Calculated properties

Q: What does r2SCAN+rVV10 give for the etch step (*Si)2(*SiCl)SnCl + HCl(g) → (*Si)2SnCl2 + *SiHCl (HCl breaking the Sn-Si dimer bond; Sn in place of the reacting Si atom) on Cl-Si(100) surface (2×1, 1 Cl on each dimer atom) (1.18 nm² supercell) (remark: this method missed its lab check on barriers)?
A: The energy barrier from the adsorbed reactants to the transition state is 1.58 eV, the transition state energy ETS referenced to the free reactants is 1.38 eV and the activation energy of the reverse reaction is 1.28 eV.

Q: What does HSE06-D3(BJ)//r2SCAN+rVV10 give for the reaction MoOCl3* + H2 → MoHCl3(OH)* on amorphous SiO₂ with 4.1 OH per nm² plus the O-MoOCl₃* groups left by O-H* + MoOCl₄ → O-MoOCl₃* + HCl (1.45 nm² surface unit cell) (remark: not checked against measurements; one patch of a glass that a learned potential made; the slab has a lower form)?
A: The Ea from the adsorbed state is 2.28 eV, the ΔETS (vs. separated reactants) is 2.25 eV and the reaction energy before product desorption, relative to the separated reactants is 1.01 eV.